Computed values

rev-vdW-DF2 run on Si3H8* dissociation to SiH3SiH2SiH2* and H* on the Co/Si-terminated CoSi(100) surface at a preadsorbed PF3 coverage of 4.3 nm⁻², A = 1.17 nm² (remark: this method missed its lab check on clean surfaces' barriers) finished: forward activation barrier from the adsorbed reactant = 0.12 eV, ETS relative to the gas-phase reactant = -1.06 eV
transition-state theory on r2SCAN+rVV10 run on one adsorbed Pt atom on a (110)-oriented Cu substrate compressed by 3% along both in-plane directions (remark: not checked against measurements; the adatom is metastable, as it's lower once it enters or rearranges the surface) finished: hopping rate per path in the easiest direction at 25 °C = 15000 s⁻¹, hopping rate per path in the easiest direction at 100 °C = 650000 s⁻¹, hopping rate per path in the easiest direction at 250 °C = 4.7e+07 s⁻¹, hopping rate per path in the easiest direction at 400 °C = 5e+08 s⁻¹
PBEsol ΔSCF on r2SCAN geometries run on amorphous Al2O3 between Mo(110) electrodes with 6.2 more O per nm², added Al atom (bonded to 3 O at 1.84 to 1.90 Å and 1 Mo at 2.75 Å; 1.0 Å outside the electrode's outer plane) at Al on Mo's site (1.0 Å outside the electrode's outer plane) in a stack (remark: atoms' shifts narrowly missed their lab check; one small model of the interface; the stack has a lower, rebuilt form; the shift's zero is unsure by a few tenths of an eV; the frozen core made Al's shifts 12% off in test molecules) finished: ΔEB(Al 2p) relative to the mean EB 3 to 5.5 Å from the metal in amorphous Al2O3 without the defect = -1.36 eV, initial-state Al 2p binding-energy shift with respect to the mean peak position 3–5.5 Å from the metal in amorphous Al2O3 without the defect = -0.10 eV, final-state relaxation contribution to the Al 2p BE shift relative to the average for atoms 3 to 5.5 Å from the metal in pristine amorphous Al2O3 = -1.26 eV
HSE run on c-boron monophosphide, interstitial Pd atom (remark: a lower state may be missing; unreliable, as a larger cell changes the relaxation energy greatly; this method missed its lab check on levels) finished: lattice relaxation energy for electron capture by the +1 charge state = 0.46 eV, mean phonon energy Eph for capture of an electron by the +1 charge state = 38 meV